Task: estimate the r2SCAN result for TlPt₅Si (P4/mmm).
Answer: C11 283 GPa, C12 212 GPa, C13 151 GPa, C33 280 GPa, C44 52.4 GPa and C66 109 GPa

Task: estimate the r2SCAN+rVV10 result for rhenium(III) chloride (R-3m).
Answer: C11 38.7 GPa, C12 17.5 GPa, C13 11.1 GPa, C33 12.3 GPa, C44 11.3 GPa and C14 -4.7 GPa

Q: What does r2SCAN give for CoRuIr2 (P4/mmm)?
A: The C11 is 615 GPa, the C12 is 107 GPa, the C13 is 222 GPa, the C33 is 463 GPa, the C44 is 236 GPa and the C66 is 148 GPa.

Q: What does r2SCAN give for InGa4Al (C2/m) (remark: elastically unstable)?
A: The C11 is 95.0 GPa, the C12 is 42.9 GPa, the C13 is 27.5 GPa, the C22 is 81.0 GPa, the C23 is 48.2 GPa and the C33 is 56.0 GPa.